Calculated properties

V2AlC on 6H-SiC(000-1) / r²SCAN with HSE06 band edges (remark: this method failed its lab check) / φ_Bn 0.49 eV / φ_Bp 2.42 eV
cubic LaMg2(111) deposited on tetragonal MgAs4(100) / r²SCAN+rVV10 with HSE06 band edges (remark: this method failed a lab check: a barrier's change between two metals on one substrate) / φ_Bn 0.39 eV / φ_Bp 1.02 eV
ZrN in contact with GaN(0001) / r²SCAN with HSE06 band edges (remark: this method failed its lab check) / φ_Bn 0.95 eV / φ_Bp 2.20 eV
Y2Au in contact with c-BN(110) / r²SCAN with HSE06 band edges (remark: this method failed its lab check) / φ_Bn 2.76 eV / φ_Bp 3.03 eV
hexagonal NbSi2(10-10) deposited on tetragonal AlInP2(112) [zincblende (110)] / r²SCAN+rVV10 with HSE06 band edges (remark: this method failed a lab check: a barrier's change between two metals on one substrate) / φ_Bn 1.11 eV / φ_Bp 1.08 eV
Cmcm Hf3AlN(001) on F-43m CdSe(110) / r²SCAN+rVV10 with HSE06 band edges (remark: this method failed a lab check: a barrier's change between two metals on one substrate) / φ_Bn -0.13 eV / φ_Bp 1.52 eV
interface between amorphous Ba0.9Ti0.1O1.1 and GaN / r²SCAN with hybrid band edges (remark: a learned potential made the glass; this method failed a lab check: barrier for electrons) / conduction-edge offset (Ba0.9Ti0.1O1.1 relative to GaN) 1.065 eV
tetragonal WSi2(001) deposited on orthorhombic Ca2Si(001) / r²SCAN+rVV10 with HSE06 band edges (remark: this method failed a lab check: a barrier's change between two metals on one substrate) / φ_Bn 0.63 eV / φ_Bp 0.05 eV
S-doped TiSi(111)/Si(001) interface (S on Si site), 1.12·10¹⁴ at./cm² / hybrid DFT (HSE06) (remark: a lone dopant may differ; an idealized interface; the same calculation in r2SCAN failed its lab check) / electron injection barrier at the contact 0.47 eV / p-type Schottky barrier height 0.68 eV
Cmcm ZrSi(010) on P-4m2 Si3Ge(110) [diamond structure (100)] / r²SCAN+rVV10 with HSE06 band edges (remark: this method failed a lab check: a barrier's change between two metals on one substrate) / φ_Bn 0.68 eV / φ_Bp 0.14 eV
TiSi2 on Si(111), with segregated Pt / r²SCAN with HSE06 band edges (remark: this method failed its lab check) / φ_Bn 0.55 eV / φ_Bp 0.57 eV
orthorhombic CaTi2O4(001) deposited on trigonal BaSb2O6(11-20) / r²SCAN+rVV10 with HSE06 band edges (remark: this method failed a lab check: a barrier's change between two metals on one substrate) / φ_Bn 0.88 eV / φ_Bp 3.99 eV
ZrCr2 on ZnO(0001) / r²SCAN with HSE06 band edges (remark: this method failed its lab check) / φ_Bn -1.31 eV / φ_Bp 3.81 eV
hexagonal Ti5Si3(0001) deposited on rhombohedral Th3N4(0001) / r²SCAN+rVV10 with HSE06 band edges (remark: this method failed a lab check: a barrier's change between two metals on one substrate) / φ_Bn 0.53 eV / φ_Bp 1.70 eV
YRh on diamond(001) / r²SCAN with HSE06 band edges (remark: this method failed its lab check) / φ_Bn 4.59 eV / φ_Bp 0.71 eV
RhSi in contact with BeTe(001) / r²SCAN with HSE06 band edges (remark: this method failed a lab check: a barrier's change between two contacts on one III–V crystal; this method failed a lab check: a barrier's change between two nitrides or other such compounds on Si or Ge) / φ_Bn 2.17 eV / φ_Bp 0.24 eV
fcc Ag(100) deposited on tetragonal ZnGa2Te4(100) / r²SCAN+rVV10 with HSE06 band edges (remark: this method failed a lab check: a barrier's change between two metals on one substrate) / φ_Bn 0.79 eV / φ_Bp 0.75 eV
Nb3Ga2 in contact with H-terminated diamond(100) / r²SCAN with HSE06 band edges (remark: this method failed its lab check) / φ_Bn 4.90 eV / φ_Bp 0.40 eV
cubic TiN(100) deposited on orthorhombic BaTiO3(100) / r²SCAN+rVV10 with HSE06 band edges (remark: this method failed a lab check: a barrier's change between two metals on one substrate) / φ_Bn 0.17 eV / φ_Bp 3.35 eV
Y(0001) on ZnTiO3(10−14) (ilmenite structure) / r²SCAN+rVV10 with HSE06 band edges / φ_Bn 0.88 eV
Pm-3m Sr3SnO(100) on I-43d Sc4C3(100) / r²SCAN+rVV10 with HSE06 band edges (remark: this method failed a lab check: a barrier's change between two metals on one substrate) / φ_Bn 0.72 eV / φ_Bp 0.25 eV
Er in contact with ZnSe(110) / r²SCAN with HSE06 band edges (remark: this method failed a lab check: a barrier's change between two contacts on one III–V crystal; this method failed a lab check: a barrier's change between two nitrides or other such compounds on Si or Ge; 4f levels left out) / φ_Bn 0.40 eV / φ_Bp 1.89 eV
1L phosphorene contacted by Ru(10-11) / r²SCAN+rVV10 with HSE06 band edges (remark: the sheet didn't stay whole; this method failed a lab check: a barrier's change between two contacts, against spectra) / φ_Bn 0.543 eV / φ_Bp 0.974 eV
fcc Ag(110) deposited on cubic Ca3SnO(110) / r²SCAN+rVV10 with HSE06 band edges (remark: this method failed a lab check: a barrier's change between two metals on one substrate) / φ_Bn 0.71 eV / φ_Bp -0.47 eV
orthorhombic Ag3Sn(100) deposited on rhombohedral SrZrN2(10-14) / r²SCAN+rVV10 with HSE06 band edges (remark: this method failed a lab check: a barrier's change between two metals on one substrate) / φ_Bn 0.29 eV / φ_Bp 0.86 eV
Zn(0001) coating on fluorite-structured PbF2(111) / r²SCAN+rVV10 with HSE06 band edges / φ_Bn 2.11 eV
α2-Ti3Al(10-10) deposited on monoclinic Pb2O3(10-2) / r²SCAN+rVV10 with HSE06 band edges (remark: this method failed a lab check: a barrier's change between two metals on one substrate) / φ_Bn 0.19 eV / φ_Bp 1.80 eV
NiGa in contact with AlGaN2(000-1) / r²SCAN with HSE06 band edges (remark: this method failed its lab check) / φ_Bn 2.05 eV / φ_Bp 2.13 eV
Ni2In3 in contact with InGaAs2(001) / r²SCAN with HSE06 band edges (remark: this method failed its lab check) / φ_Bn -0.01 eV / φ_Bp 0.53 eV
NbZn3 on Ga2AsP(110) / r²SCAN with HSE06 band edges (remark: this method failed its lab check) / φ_Bn 0.95 eV / φ_Bp 0.86 eV
Pm-3m RuAl(110) on F-43m CdSe(110) / r²SCAN+rVV10 with HSE06 band edges (remark: this method failed a lab check: a barrier's change between two metals on one substrate) / φ_Bn -0.34 eV / φ_Bp 1.73 eV
cubic Ir(111) deposited on trigonal GeO2(10-11) / r²SCAN+rVV10 with HSE06 band edges (remark: this method failed a lab check: a barrier's change between two metals on one substrate) / φ_Bn 1.15 eV / φ_Bp 4.28 eV